[HISS+SOC] Li2Ba2ZrS5 in C2/m, (010) face, 4.0 Å thick: calculated Eg^dir = 3.864 eV
[r2SCAN] BaMgO2 in P3121, neutral Ba vacancy, 36-atom cell: total spin moment ms of the cell = 2 Bohr magnetons, maximum atom-resolved spin moment = 0.271 Bohr magnetons